{"compound": "monoclinic ScCuS2", "space_group": "C2/m, monoclinic", "method": "DFT-r2SCAN", "band-gap shift per unit pressure [meV/GPa]": -26.8, "calculated dE_g/d ln V [eV]": 2.02, "calculated V(∂Eg^dir/∂V) [eV]": 1.99, "bulk modulus (K) [GPa]": 75.3}
{"compound": "Sr2SnSe3", "space_group": "C2/c", "method": "r²SCAN+rVV10", "band-gap shift per unit pressure [meV/GPa]": -93.8, "calculated dE_g/d ln V [eV]": 4.20, "calculated V(∂Eg^dir/∂V) [eV]": 4.29, "bulk modulus (K) [GPa]": 44.8}
{"compound": "rhombohedral Sr3SeO6", "space_group": "R-3, rhombohedral", "method": "DFT-r2SCAN", "band-gap shift per unit pressure [meV/GPa]": 76.8, "calculated dE_g/d ln V [eV]": -8.89, "calculated V(∂Eg^dir/∂V) [eV]": -5.88, "bulk modulus (K) [GPa]": 116}
{"compound": "monoclinic Cu3GeO10P2", "space_group": "P21/m, monoclinic", "method": "DFT-r2SCAN", "band-gap shift per unit pressure [meV/GPa]": -24.4, "calculated dE_g/d ln V [eV]": 2.09, "calculated V(∂Eg^dir/∂V) [eV]": 2.30, "relative change in magnetic moment per unit volumetric strain, (dM/M)/(dV/V)": 0.04, "bulk modulus (K) [GPa]": 85.6}
{"compound": "rhombohedral CoCuO3", "space_group": "R-3, rhombohedral", "method": "r²SCAN+U", "band-gap shift per unit pressure [meV/GPa]": 0.4, "calculated dE_g/d ln V [eV]": -0.08, "calculated V(∂Eg^dir/∂V) [eV]": -0.30, "relative change in magnetic moment per unit volumetric strain, (dM/M)/(dV/V)": 0.95, "bulk modulus (K) [GPa]": 227}
{"compound": "orthorhombic HgMg3Se4", "space_group": "Pmn21, orthorhombic", "method": "r²SCAN+rVV10", "band-gap shift per unit pressure [meV/GPa]": 66.0, "calculated dE_g/d ln V [eV]": -3.36, "calculated V(∂Eg^dir/∂V) [eV]": -3.36, "bulk modulus (K) [GPa]": 51.0}
{"compound": "orthorhombic Ag2AsOF5", "space_group": "Imm2, orthorhombic", "method": "DFT-r2SCAN", "band-gap shift per unit pressure [meV/GPa]": -24.4, "calculated dE_g/d ln V [eV]": 0.80, "calculated V(∂Eg^dir/∂V) [eV]": 0.67, "bulk modulus (K) [GPa]": 32.7}
{"compound": "trigonal RhCuF6", "space_group": "P-31c, trigonal", "method": "DFT-r2SCAN", "band-gap shift per unit pressure [meV/GPa]": 14.7, "calculated dE_g/d ln V [eV]": -1.06, "calculated V(∂Eg^dir/∂V) [eV]": -1.19, "relative change in magnetic moment per unit volumetric strain, (dM/M)/(dV/V)": 0.02, "bulk modulus (K) [GPa]": 72.1}
{"compound": "tetragonal RuMnZnO6", "space_group": "P42nm, tetragonal", "method": "r²SCAN+U", "band-gap shift per unit pressure [meV/GPa]": -5.9, "calculated dE_g/d ln V [eV]": 1.20, "relative change in magnetic moment per unit volumetric strain, (dM/M)/(dV/V)": 1.26, "bulk modulus (K) [GPa]": 204}
{"compound": "Ba3TeO6", "space_group": "R-3", "method": "DFT-r2SCAN", "band-gap shift per unit pressure [meV/GPa]": 82.6, "calculated dE_g/d ln V [eV]": -8.00, "calculated V(∂Eg^dir/∂V) [eV]": -5.55, "bulk modulus (K) [GPa]": 96.8}
{"compound": "Ba2MgRhO6", "space_group": "Fm-3m", "method": "DFT-r2SCAN", "band-gap shift per unit pressure [meV/GPa]": 4.8, "calculated dE_g/d ln V [eV]": -0.62, "calculated V(∂Eg^dir/∂V) [eV]": -0.62, "relative change in magnetic moment per unit volumetric strain, (dM/M)/(dV/V)": 0.22, "bulk modulus (K) [GPa]": 130}
{"compound": "Pb3Zn3V2TeO14", "space_group": "P321", "method": "DFT-r2SCAN", "band-gap shift per unit pressure [meV/GPa]": -36.0, "calculated dE_g/d ln V [eV]": 2.37, "bulk modulus (K) [GPa]": 65.9}
{"compound": "monoclinic C7H7CuNO6", "space_group": "C2/c, monoclinic", "method": "r²SCAN+rVV10", "band-gap shift per unit pressure [meV/GPa]": 43.3, "calculated dE_g/d ln V [eV]": -1.10, "calculated V(∂Eg^dir/∂V) [eV]": -1.10, "relative change in magnetic moment per unit volumetric strain, (dM/M)/(dV/V)": 0.03, "bulk modulus (K) [GPa]": 25.5}
{"compound": "loellingite FeAs2", "method": "DFT-r2SCAN", "band-gap shift per unit pressure [meV/GPa]": 5.1, "calculated dE_g/d ln V [eV]": -0.75, "calculated V(∂Eg^dir/∂V) [eV]": -1.26, "bulk modulus (K) [GPa]": 149}
{"compound": "CsCl-type CsF", "space_group": "Pm-3m, cubic", "method": "DFT-r2SCAN", "band-gap shift per unit pressure [meV/GPa]": 25.7, "calculated dE_g/d ln V [eV]": -0.81, "calculated V(∂Eg^dir/∂V) [eV]": -0.81, "bulk modulus (K) [GPa]": 31.4, "lab value": "CsF (NaCl structure, Fm-3m): bulk modulus 23.5 GPa (298 K, adiabatic)"}
{"compound": "tetragonal AlCuGeTe4", "space_group": "I-4, tetragonal", "method": "r²SCAN+rVV10", "band-gap shift per unit pressure [meV/GPa]": -65.5, "calculated dE_g/d ln V [eV]": 2.58, "calculated V(∂Eg^dir/∂V) [eV]": -1.13, "bulk modulus (K) [GPa]": 39.4}
{"compound": "monoclinic SmRb3P2S8", "space_group": "P21, monoclinic", "method": "r²SCAN+rVV10", "remark": "4f levels left out", "band-gap shift per unit pressure [meV/GPa]": -68.3, "calculated dE_g/d ln V [eV]": 1.48, "calculated V(∂Eg^dir/∂V) [eV]": 1.53, "bulk modulus (K) [GPa]": 21.7}
{"compound": "Zn2FeCr3O8", "space_group": "R-3m", "method": "r²SCAN+U", "band-gap shift per unit pressure [meV/GPa]": -5.7, "calculated dE_g/d ln V [eV]": 1.11, "calculated V(∂Eg^dir/∂V) [eV]": 1.11, "relative change in magnetic moment per unit volumetric strain, (dM/M)/(dV/V)": 0.18, "bulk modulus (K) [GPa]": 195}
{"compound": "tetragonal Hf5Ba6S16", "space_group": "I4/mmm, tetragonal", "method": "r²SCAN+rVV10", "band-gap shift per unit pressure [meV/GPa]": -38.9, "calculated dE_g/d ln V [eV]": 2.95, "calculated V(∂Eg^dir/∂V) [eV]": 3.40, "bulk modulus (K) [GPa]": 76.0}
{"compound": "monoclinic BiGa2AlB4O12", "space_group": "C2, monoclinic", "method": "DFT-r2SCAN", "band-gap shift per unit pressure [meV/GPa]": 26.7, "calculated dE_g/d ln V [eV]": -4.93, "calculated V(∂Eg^dir/∂V) [eV]": -4.64, "bulk modulus (K) [GPa]": 185}
{"compound": "Y4Mo4O11", "space_group": "Pbam", "method": "r²SCAN+U", "band-gap shift per unit pressure [meV/GPa]": -6.2, "calculated dE_g/d ln V [eV]": 0.85, "calculated V(∂Eg^dir/∂V) [eV]": 1.09, "relative change in magnetic moment per unit volumetric strain, (dM/M)/(dV/V)": 1.50, "bulk modulus (K) [GPa]": 136}
{"compound": "Ba3Ta2VO9", "space_group": "P-3m1", "method": "r²SCAN+U", "band-gap shift per unit pressure [meV/GPa]": -39.0, "calculated dE_g/d ln V [eV]": 5.82, "calculated V(∂Eg^dir/∂V) [eV]": 5.15, "relative change in magnetic moment per unit volumetric strain, (dM/M)/(dV/V)": 0.33, "bulk modulus (K) [GPa]": 149}
{"compound": "LaCuTeSe", "space_group": "P21/c", "method": "r²SCAN+rVV10", "band-gap shift per unit pressure [meV/GPa]": -24.9, "calculated dE_g/d ln V [eV]": 1.51, "calculated V(∂Eg^dir/∂V) [eV]": 1.51, "bulk modulus (K) [GPa]": 60.7}
{"compound": "PbGa2O4", "space_group": "Ama2", "method": "DFT-r2SCAN", "band-gap shift per unit pressure [meV/GPa]": -32.8, "calculated dE_g/d ln V [eV]": 2.18, "calculated V(∂Eg^dir/∂V) [eV]": 2.01, "bulk modulus (K) [GPa]": 66.4}
{"compound": "Ba7Ca2Mn3V2O20", "space_group": "R-3m", "method": "r²SCAN+U", "band-gap shift per unit pressure [meV/GPa]": -16.6, "calculated dE_g/d ln V [eV]": 1.58, "calculated V(∂Eg^dir/∂V) [eV]": 1.60, "relative change in magnetic moment per unit volumetric strain, (dM/M)/(dV/V)": 0.29, "bulk modulus (K) [GPa]": 95.3}
{"compound": "rhombohedral MoSiP3O11", "space_group": "R-3c, rhombohedral", "method": "r²SCAN+U", "band-gap shift per unit pressure [meV/GPa]": 14.1, "calculated dE_g/d ln V [eV]": -0.62, "calculated V(∂Eg^dir/∂V) [eV]": -0.60, "relative change in magnetic moment per unit volumetric strain, (dM/M)/(dV/V)": -0.01, "bulk modulus (K) [GPa]": 43.9}
{"compound": "rhombohedral FeTb7I12", "space_group": "R-3, rhombohedral", "method": "r²SCAN+rVV10", "remark": "4f levels left out; 4f moments left out", "band-gap shift per unit pressure [meV/GPa]": -107, "calculated dE_g/d ln V [eV]": 2.33, "relative change in magnetic moment per unit volumetric strain, (dM/M)/(dV/V)": 0.70, "bulk modulus (K) [GPa]": 21.8}
{"compound": "orthorhombic Cs2PO3F", "space_group": "Pnma, orthorhombic", "method": "DFT-r2SCAN", "band-gap shift per unit pressure [meV/GPa]": 189, "calculated dE_g/d ln V [eV]": -4.96, "calculated V(∂Eg^dir/∂V) [eV]": -4.96, "bulk modulus (K) [GPa]": 26.3}
{"compound": "Sr6Bi2Ga12O27", "space_group": "R3", "method": "DFT-r2SCAN", "band-gap shift per unit pressure [meV/GPa]": 19.9, "calculated dE_g/d ln V [eV]": -1.63, "calculated V(∂Eg^dir/∂V) [eV]": -1.52, "bulk modulus (K) [GPa]": 82.3}
{"compound": "monoclinic Pb3Ba2O8", "space_group": "C2/m, monoclinic", "method": "DFT-r2SCAN", "band-gap shift per unit pressure [meV/GPa]": 32.7, "calculated dE_g/d ln V [eV]": -2.80, "calculated V(∂Eg^dir/∂V) [eV]": -3.53, "bulk modulus (K) [GPa]": 85.6}
{"compound": "hexagonal Al3DyC3", "space_group": "P63/mmc, hexagonal", "method": "DFT-r2SCAN", "remark": "4f levels left out", "band-gap shift per unit pressure [meV/GPa]": -11.0, "calculated dE_g/d ln V [eV]": 1.86, "calculated V(∂Eg^dir/∂V) [eV]": 2.09, "bulk modulus (K) [GPa]": 169}
{"compound": "monoclinic Sn5CaSe6", "space_group": "C2/m, monoclinic", "method": "r²SCAN+rVV10", "band-gap shift per unit pressure [meV/GPa]": -64.0, "calculated dE_g/d ln V [eV]": 3.47, "calculated V(∂Eg^dir/∂V) [eV]": 3.47, "bulk modulus (K) [GPa]": 54.2}